According to LDA, a neutral copper interstitial in trigonal Sr2H3I (space group P-3m1, no. 164) (24 atoms/cell) (remark: doubtful) has a total spin magnetic moment of the cell of 0.000 μB and a max. atomic spin moment ms of 0.000 μB.

At the SCAN level, the (0001) surface of CoAlO3 (space group R-3) (8.6 Å film) (remark: doubtful: it includes the strain energy of another functional's geometry) shows a surface energy γ of 1.91 J/m^2.

At the LDA level, the tetragonal intermetallic Y2Pd2Pb(100) surface (space group P4/mbm, no. 127) (11.6 Å slab) (remark: doubtful: it includes the strain energy of another functional's geometry) shows a surface energy γ of 1.39 J/m^2.

According to SevenNet-l3i5+D3(BJ) (machine-learned potential), nitrogen replacing oxygen in orthorhombic aluminum oxychloride (space group Pmmn, no. 59) (1 of 8 replaced) has a substitutional energy of 4.63 eV.

At the PBEsol level, the Cu2Sb-type manganese aluminum germanide(001) surface (space group P4/nmm, no. 129) (11.7 Å slab) shows a net spin moment of 0.70 μ_B/atom.

According to PBE, HfZrO4 (space group Pc) (remark: doubtful: it includes the strain energy of another functional's geometry) has a formation energy of -3.43 eV atom⁻¹.

At the r2SCAN+D4 level, a neutral Te vacancy in TeO2 (space group P43212) (24-atom cell, Te-rich) (remark: doubtful: it includes the strain energy of another functional's geometry) shows a formation enthalpy of 5.71 eV.

At the PBE level, a neutral missing gallium atom in monoclinic Ga2InP2As (space group Cm, no. 8) (30 atoms/cell) shows a calculated largest spacing between adjacent energy levels near the Fermi level of 0.773 eV and a calculated energy of the lowest unoccupied state relative to the highest occupied state of 0.000 eV.

According to r²SCAN, orthorhombic BaPd2SbBi (space group Pmm2, no. 25) has a density of states within about 0.2 eV of the Fermi energy of 0.519 states/eV per atom.

According to PBE, monoclinic La8O8TeSSe2 (space group C2/m, no. 12) has a directionally averaged hole effective mass (harmonic mean) of 0.834 mₑ.

According to LDA, the orthorhombic magnesium hafnium oxide MgHf2O5(001) surface (space group Cmcm, no. 63) (15.5 Å slab) has an IP of 5.61 eV.

According to r²SCAN, indium replacing magnesium (7-fold site) in α-magnesium antimonide (1 of 27 replaced) (remark: doubtful) has a substitutional energy of 1.25 eV.

At the LDA level, a neutral native oxygen interstitial in spinel zinc gallate (space group Fd-3m, no. 227) (28-atom simulation cell, with respect to the elemental phases) (remark: doubtful: it includes the strain energy of another functional's geometry) shows a formation enthalpy of 1.31 eV.

According to PET-OMAD-S (machine-learned potential), sulfur replacing nitrogen in hexagonal titanium aluminum nitride Ti2AlN (space group P63/mmc, no. 194) (1 of 8 replaced) has a substitutional energy of 2.58 eV.

According to MACE-MPA-0 (machine-learned potential), rhombohedral magnesium zinc oxide MgZnO2 (space group R-3m, no. 166) has a mean atomic volume of 9.9 A^3/atom.

According to r²SCAN, Ti2TaWSi4 (space group Pmm2) has a mean atomic volume of 14.9 A^3/atom.